Simulation summary

Crystal & Space group & Case & Method & Remark & Formation energy [eV] \\
\hline
AsB3N2 & P3m1 & neutral point defect Vac(B) (site 3 of 6), 48-atom supercell, elemental reference states & PET-MAD-S 1.6 (machine-learned potential) & - & -2.61 \\
Y2In5Sn & Pbam & neutral O interstitial, 32-atom cell, from the pure elements & GGA-PBEsol & - & -2.22 \\
AlAs6Ga6Sb & R3m & neutral point defect Sb(i), 42-atom supercell, elemental reference states & HSE & doubtful: it includes the strain energy of another functional's geometry & 4.49 \\
Fe2GaAl & Fm-3m & neutral Al-on-Ga antisite, 32-atom cell, from the pure elements & LDA & doubtful: it includes the strain energy of another functional's geometry & -0.53 \\